Calculations on a (100)-oriented surface of PbLi2GeSe4 [I-42m] (6.8 Å thick film) with DFT (PBEsol) yield an E_surf of 0.3 J/m2.

Calculations on Cs2GeI4 [I4/mmm] with HSE06 hybrid DFT yield a V/N of 48 Å^3/atom.

Calculations on a Zr atom occupying a Sc lattice site (site 2 of 2) in SnCdSc2O6 [R3] (1 out of 8) with DFT (PBEsol) yield a ΔE_sub of 1.1 eV.

Calculations on the (10-10) surface of Cu11Al [P-62m] (7.6 Å film) with BEEF-vdW (remark: doubtful: it includes the strain energy of another functional's geometry) yield an E_surf of 1.5 J/m2.

Calculations on a (100)-oriented surface of BiNi2LaAs [P4/nmm] (4.4 Å thick film) with HSE06 hybrid DFT yield a calculated energy band gap of 0.0 eV.

Calculations on SmNaSe2 [R-3m] with HSE06 hybrid DFT yield a magnetization M of 1.2 μB per atom.

Calculations on BiMgSr2P [Cmc21] with DFT (PBEsol) yield a reciprocal of the direction-averaged inverse hole effective mass of 0.240 m0, a G_Hill of 23.27 GPa, a Young's modulus (Voigt–Reuss–Hill average) of 57.89 GPa, a maximum zone-centre phonon frequency ω_max of the modelled cell of 281.9 1/cm, a mixing energy relative to Sr2MgBi2 and Sr2MgP2 in the Cmc21 structure of 7.806 meV per atom and a Poisson's ratio (Voigt–Reuss–Hill average) of 0.244.

With HSE06+D3, we obtain for a sheet of TiS3 [Cmcm] (3 layers) an electron affinity (EA) of 4.7 eV.